Compound	System	Theory	Volume [Å³ per atom]
L12 Pt3Cd	ε_biax = +0.8% in the (001) plane	DFT-LDA	15.4